Calculated properties

Within r2SCAN+rVV10//rev-vdW-DF2, CHC adsorbed on the O-precovered (6.6 nm⁻²), Al/Co-terminated CoAl(110) surface (0.91 nm² surface supercell) (remark: the same calculation in rev-vdW-DF2 missed its lab check on clean surfaces; the energy of spin polarization is rev-vdW-DF2's; the slab's lower magnetic state isn't used) is found to have a formation energy (against CH4(g) and H2(g)) of 2.40 eV and a change in adsorption energy from the clean surface (positive if weaker) of -0.19 eV.